formula & system & theory & remark & enthalpy relative to the separated reactants at 298 K [kJ/mol] \\
\hline
reaction intermediate of WOCl$_{4}$ + Ga(CH$_{3}$)$_{3}$ → WO(CH$_{3}$)Cl$_{3}$ + Ga(CH$_{3}$)$_{2}$Cl (ligand exchange, gas phase) & S = 0, new bonds formed and old bonds not yet broken & r2SCAN-D4//ωB97X-D3(BJ) & not checked against measurements & -14.0 \\
reactant complex (RC) of the protolysis MoCl$_{4}$(g) + CH$_{3}$CH$_{2}$OH(g) → Mo(CH$_{3}$CH$_{2}$O)Cl$_{3}$(g) + HCl(g) & triplet state & PBE0-D3(BJ)//ωB97X-D3(BJ) & not checked against measurements & -74.6 \\
YCl$_{3}$···CH$_{3}$CH(CH$_{3}$)OH reactant complex on the gas-phase protonolysis pathway to Y(CH$_{3}$CH(CH$_{3}$)O)Cl$_{2}$ + HCl & 2S+1 = 1 & PBE0-D3(BJ)//ωB97X-D3(BJ) & not checked against measurements & -143.5 \\
the reactant complex of the gas-phase protolysis Mo(OH)2Cl2 + H2O → Mo(OH)3Cl + HCl & triplet & r2SCAN-D4//ωB97X-D3(BJ) & not checked against measurements & -91.0 \\
the product complex of the gas-phase ligand exchange WO2(CH3)Cl + Al(CH3)3 → WO2(CH3)2 + Al(CH3)2Cl & singlet & PBE0-D3(BJ)//ωB97X-D3(BJ) & not checked against measurements & -170.0 \\
reactant complex (RC) of the protolysis Ti(CH$_{3}$O)F$_{3}$(g) + CH$_{3}$OH(g) → Ti(CH$_{3}$O)$_{2}$F$_{2}$(g) + HF(g) & 2S+1 = 1 & PBE0-D3(BJ)//ωB97X-D3(BJ) & not checked against measurements & -45.2 \\
product complex of the vapor-phase ligand redistribution NbCl$_{5}$ + Ga(CH$_{3}$)$_{3}$ → Nb(CH$_{3}$)Cl$_{4}$ + Ga(CH$_{3}$)$_{2}$Cl & 2S+1 = 1 & PBE0-D3(BJ)//ωB97X-D3(BJ) & not checked against measurements & -87.8 \\
the reactant complex of the gas-phase protolysis Sc(MeCp)3 + N2H4 → Sc(NH2NH)(MeCp)2 + MeCpH & singlet; MeCpH: 1-methylcyclopentadiene & PW6B95-D3(BJ)//ωB97X-D3(BJ) & not checked against measurements & -53.0 \\